DFT results

- Cl3K2Tl in Immm: HSE06 hybrid DFT shear modulus (Hill average) 8.70 GPa, Young's modulus (Hill average) 22.43 GPa, Poisson's ratio (Hill average) 0.289, longitudinal speed of sound in a polycrystal 2.989 km/s, transverse speed of sound in a polycrystal 1.629 km/s, elastic Debye temperature 169.0 K
- PPdSr in P63/mmc: DFT (PBEsol) elastic constant C33 106.0 GPa, elastic constant C44 33.33 GPa, Poisson's ratio (Hill average) 0.316, longitudinal speed of sound in a polycrystal 4.716 km/s, transverse speed of sound in a polycrystal 2.446 km/s, elastic Debye temperature 293.4 K
- CoPt2Ni2 in R3m, neutral O interstitial, 35-atom cell, from the pure elements: DFT (PBEsol) formation energy 3.67 eV
- SSeTl4 in C2/m: vdW-DF2 (remark: doubtful: it includes the strain energy of another functional's geometry) formation energy -0.43 eV/atom
- Co5Pt6W in Cmmm, (010) surface, d_slab = 5.7 Å: r²SCAN+rVV10 net magnetic moment 0.86 μB/atom
- NaMoF6 in Fm-3m, (001) surface, 12.6 Å film: r2SCAN meta-GGA surface energy 0.01 J/m2
- Ag7Al3 in Pmm2, (110) surface, 9.4 Å film: DFT (PBEsol) density of states within about 0.2 eV of the Fermi level 0.319 states/eV per atom
- AsB6P3Sb2 in Cm, Se at the Sb position (Se_Sb) (site 2 of 2), 1 in every 12 substituted: PBE0-1/3 calculated widest gap near the Fermi level 0.612 eV, calculated gap between filled and empty levels 0.000 eV
- wolframite-type MgMoO4, Sc at the Mo position (Sc_Mo), 1 in every 4 substituted: r2SCAN meta-GGA net spin moment of the cell 3 μB, largest spin moment on one atom 0.796 μB
- WMo2Se2Te4 in P3m1: HISS calculated widest gap near the Fermi level 0.844 eV, calculated gap between filled and empty levels 0.844 eV
- As2Ga7P3Sb2 in Cm, neutral Ga monovacancy (V_Ga) (next to 4 Sb), 42 atoms per supercell, pure elements as reference: DFT (PBEsol) formation energy 0.71 eV
- LiLuC2O6 in R-3, Ti substituting for Lu, 1 in 4: r2SCAN meta-GGA lattice constant a 4.764 Å, lattice constant c 15.51 Å, mean distance from the doped site to its 6 nearest neighbours 2.075 Å, change in volume per atom -2.088 %